A neutral vacant As site (Va(As)) in KAs₄O₆Br (P6/mmm) (cell size N_atoms = 36) was studied in HSE06, where its calculated widest gap near the Fermi level equals 3.169 eV and its largest spin moment on one atom equals 0.292 μB.